clean platinum (111) surface, reaction Ru(dmbd)(CO)3 → Ru(dmbd)(CO)2* + CO* (dissociative adsorption; dmbd = 2,3-dimethylbutadiene), in-plane supercell area 1.07 nm²; r2SCAN+rVV10 (remark: its electronic state is in doubt); Bader charge of reacting Pt (TS): -0.07 e; Bader charge of reacting Ru (TS): 0.76 e; Bader charge of reacting C (TS): 1.03 e